Calculated properties

C18H8N4O2 (space group C2/m), at a pressure of 4 GPa
functional: r2SCAN+D3(BJ)
maximum distance from H to its first-shell neighbors: 1.080 Å
volume change: -13.39 %

Ru6PtNi2 (space group P-3m1), at a pressure of 1.5 GPa
functional: r2SCAN+SOC
volume per atom: 13 Å³/atom

NbV2CrN4 (space group Cmmm)
functional: DFT (PBEsol)
E_f: -1.0 eV/atom

Ag9Li (space group Pmmm)
functional: r2SCAN meta-GGA
volume per atom: 17 Å³/atom

MnCu5 (space group Amm2)
functional: r2SCAN meta-GGA
remark: not the ground state
magnetic moment: 0.7 Bohr magnetons per atom

WC-type niobium(III) nitride (space group P-6m2)
functional: HSE06 hybrid DFT
theoretical band gap: 0.0 eV
experiment: NbN (phase not stated): band gap 0 eV (a metal, no gap)

Sr2Ca2Sb2S (space group I4/mmm), in the Sr2Ca2Sb2Se lattice
functional: HSE06 hybrid DFT
average nearest-neighbour interatomic distance: 2.962 Å
⟨dNN⟩ (S site, 4-fold coordination): 2.662 Å

chromium diarsenide (CrAs2) (space group Pnn2), at a pressure of 10 GPa
functional: mBJ
maximum site-projected spin moment: 2.202 μ_B

Hf2ZrSnO8 (space group P-42m)
functional: WC
remark: doubtful: it includes the strain energy of another functional's geometry
E_f: -3.2 eV/atom

Li4CdN2 (space group C2/m), biaxially strained by +2.4% in the (0001) plane, cell otherwise fixed
functional: r2SCAN meta-GGA
remark: doubtful
me*: 0.62 m_e

TiSSe (space group I212121), uniaxially strained by +2% along [010]
functional: r2SCAN meta-GGA
volume per atom: 28 Å³/atom

Y3GeN (space group Pm-3m), in the La3GeN lattice
functional: HSE06 hybrid DFT
theoretical band gap: 0.0 eV